Computed values

CoTe2 [P-3m1] / anisotropic Eliashberg theory in r2SCAN / superconducting temperature by anisotropic Eliashberg theory in r2SCAN 0.9 K
WOBr3 [P42nm] / r2SCAN / formation energy -1.09 eV/atom; vs measured: WOBr3 (phase not stated): formation enthalpy -527 kJ/mol, or -1.09 eV/atom (single crystal)
MgTaO₂N [Cc] / HSE06 / computed band gap 3.97 eV
MgZn2-type ThTc₂ / PBEsol / volume 18.8 Å³/atom